formula; symmetry; system; functional; remark; electron band mass [m_e]
C8H6S2; P21/c, no. 14; +0.75% uniaxial strain parallel to [001]; HSE06+D3; -; 2.61
C3H20N4O10; Fmm2, no. 42; under 4 GPa; optB86b-vdW; -; 0.69
SrBi2O4; C2/m; at 1 GPa; LDA; -; 0.44
Zn6SnS3Se4; Cm, no. 8; -; LDA; doubtful; 0.40